{"formula": "Cs₃GeCl₆", "sg": "P2₁/c, monoclinic", "xc": "r2SCAN+rVV10", "average volume per atom [A^3/atom]": 34.7}
{"formula": "Rb₂USb₃O₁₂", "sg": "R3̄m, rhombohedral", "xc": "DFT (r2SCAN)", "4p orbital population per Rb atom (occupied states)": 6.0, "mean energy of the filled rubidium 4p states measured from the Fermi level [eV]": -8.80, "6d orbital population per U atom (occupied states)": 1.7, "mean energy of the filled uranium 6d states measured from the Fermi level [eV]": -3.36, "5f orbital population per U atom (occupied states)": 2.5, "mean energy of the filled uranium 5f states measured from the Fermi level [eV]": -1.99}
{"formula": "CaNiPt₃O₈", "sg": "R3̄m, rhombohedral", "xc": "hybrid DFT (HSE06)", "calculated band gap [eV]": 3.64}
{"formula": "InCrVF₆", "sg": "P312, trigonal", "xc": "r2SCAN+U", "formation energy from the elements [eV per atom]": -2.73}
{"formula": "Ge₂Sb₂S₅", "sg": "P3̄m1, trigonal", "xc": "r2SCAN+rVV10", "K0 [GPa]": 29}
{"formula": "Mg₂Ni₂AgZn₅", "sg": "P4/mbm, tetragonal", "xc": "DFT (r2SCAN)", "plasma frequency ωp [eV]": 5.34, "r.m.s. Fermi speed [×10⁵ m/s]": 6.64, "figure of merit ρ0λ [×10⁻¹⁶ Ω m²]": 12.3, "ħω_p,min [eV]": 5.04, "max. plasma freq. [eV]": 5.91, "resistivity–mean free path product along the best axis [×10⁻¹⁶ Ω m²]": 11.1}
{"formula": "Mg₇Ti", "sg": "Fm3̄m, cubic", "xc": "DFT (r2SCAN)", "formation energy from the elements [eV per atom]": 0.08}
{"formula": "CoRuGa₂", "sg": "P4/mmm, tetragonal", "xc": "DFT (r2SCAN)", "modulus of rigidity [GPa]": 104, "elastic modulus [GPa]": 266, "transverse contraction ratio": 0.27, "ρ [g/cc]": 9.77, "bulk modulus [GPa]": 194, "A^U": 0.15}